Computed values

open-framework silicon (Si24)
functional: HSE06 + SOC
a-axis electrical conductivity per relaxation time σ/τ of the undoped material at 600 K: 0.00091 ×10¹⁸ per Ω m s
a-axis electrical conductivity per relaxation time σ/τ of the undoped material at 900 K: 0.044 ×10¹⁸ per Ω m s
intrinsic b-axis conductivity per unit relaxation time (σb/τ) at T = 600 K: 0.00020 ×10¹⁸ per Ω m s
intrinsic b-axis conductivity per unit relaxation time (σb/τ) at T = 900 K: 0.0095 ×10¹⁸ per Ω m s
ratio of c-axis electrical conductivity to relaxation time at 600 K without doping: 6.1e-05 ×10¹⁸ per Ω m s
ratio of c-axis electrical conductivity to relaxation time at 900 K without doping: 0.0033 ×10¹⁸ per Ω m s

rhodium diarsenide (P21/c, monoclinic), T = 300 K
functional: r²SCAN
median mean free path (MFP) of heat-conducting phonons: 81 nm
median vg (heat carriers): 2.8 km/s
τ_median of heat-conducting phonons: 27 ps

BaSeS2 (P-421m, tetragonal), electrons as charge carriers
functional: r2SCAN + SOC
thermopower at 600 K for a doping level of 1e+18 cm⁻³: -577 μV/K
thermopower at 600 K for a doping level of 1e+19 cm⁻³: -381 μV/K
thermopower at 600 K for a doping level of 1e+20 cm⁻³: -204 μV/K
thermopower at 600 K for a doping level of 1e+21 cm⁻³: -104 μV/K

Sr3AgSbO6 (R-3c), electrons
functional: HSE06 + SOC
maximum power factor divided by relaxation time at 300 K: 2.5 ×10¹⁰ W/(m K² s)
maximum power factor divided by relaxation time at 600 K: 7.1 ×10¹⁰ W/(m K² s)
maximum power factor divided by relaxation time at 900 K: 13 ×10¹⁰ W/(m K² s)